BaSrIr in F-43m; DFT-PBE; density 6.89 g/cm³; energy above competing phases 70 meV/atom; cohesive energy 3.70 eV/atom; states at Fermi level 1.07 per eV per atom
Cs3Rb4GdO5 in P1; DFT-r2SCAN; density 4.74 g/cm³; energy above competing phases 12 meV/atom; cohesive energy 3.41 eV/atom
NaFe2O4 in P-1; r2SCAN+U; density 3.94 g/cm³
alpha-ThCl4; DFT-r2SCAN; density 4.54 g/cm³; energy above competing phases -431 meV/atom; cohesive energy 4.75 eV/atom; vs lab value: density 4.64 g/cm³ (tetragonal); ThCl4 (I41/amd): cohesive energy 4.75 eV per atom (heats of formation)
CaSiP2 in I-42d; DFT-r2SCAN; density 2.49 g/cm³; cohesive energy 4.18 eV/atom
B1 LaP; r2SCAN+rVV10; density 5.09 g/cm³; energy above competing phases -237 meV/atom; cohesive energy 5.71 eV/atom; states at Fermi level 0.02 per eV per atom; vs lab value: density 5.22 g/cm³, cohesive energy 1050 kJ/mol (heats of formation)
Th4CuAl7 in R-3m; DFT-r2SCAN; density 7.71 g/cm³; energy above competing phases 69 meV/atom; cohesive energy 4.81 eV/atom; states at Fermi level 0.75 per eV per atom
Na2Al2Si3O10 in P-1; DFT-r2SCAN; density 3.26 g/cm³; energy above competing phases 27 meV/atom; cohesive energy 6.01 eV/atom